Simulation summary

At the r2SCAN meta-GGA level, In2AlGa3Sb6 in Cm shows an average distance from In to its 5 nearest neighbors of 3.032 angstrom.